Simulation summary

CaCoIn4 [Cmcm] by DFT (r2SCAN) => NN Co–In separation 2.61 Å, distance between nearest indium atoms 3.01 Å, NN Ca–In separation 3.27 Å
BaNiSn2Ge [I4mm, #107] by DFT (r2SCAN) => ρλ figure of merit along the worst transport axis 24.8 ×10⁻¹⁶ Ω m²
Mn5O8 [C2/m] by r2SCAN+U => elastic tensor component C11 253 GPa, elastic tensor component C12 82.1 GPa, elastic tensor component C13 118 GPa, elastic tensor component C22 312 GPa, elastic tensor component C23 105 GPa, elastic tensor component C33 264 GPa
LiAc2SbS6 [P21/c, #14] by DFT (r2SCAN) => electron occupation of the 6d subshell per actinium atom 1.7, electron occupation of the 5f subshell per actinium atom 0.5, band center ε_5f − E_VBM of occupied Ac states -3.03 eV, electron occupation of the 5s subshell per antimony atom 1.3, band center ε_5s − E_VBM of occupied Sb states -9.88 eV, electron occupation of the 5p subshell per antimony atom 2.4
RbTlZnF6 [P312, #149] by DFT (r2SCAN) => in-plane (ab) hole effective mass 14 m₀
W2MoS6 [P3m1] by r2SCAN+rVV10 shifted to the HSE06 gap => calculated optical absorption onset relative to Eg 0.75 eV, direct absorption onset at α = 10 μm⁻¹ 2.33 eV, α at 589 nm (direct transitions only) 0.31 per μm, ideal solar cell efficiency for a 0.5 μm thick absorber with direct absorption only 12.3 %
HfAu [P4/nmm] by DFT (r2SCAN) => reflectance (λ = 450 nm) 54 %, reflectance (λ = 550 nm) 48 %, reflectance (λ = 633 nm) 47 %, reflectance (λ = 650 nm) 48 %
Ca2YZn [P4mm, #99] by DFT (r2SCAN) => imaginary part of the dielectric constant due to interband transitions at 0.5 eV 74, imaginary part of the dielectric constant due to interband transitions at 0.75 eV 62, imaginary part of the dielectric constant due to interband transitions at 1 eV 41, imaginary part of the dielectric constant due to interband transitions at 1.25 eV 21, imaginary part of the dielectric constant due to interband transitions at 1.5 eV 16, imaginary part of the dielectric constant due to interband transitions at 2 eV 9.5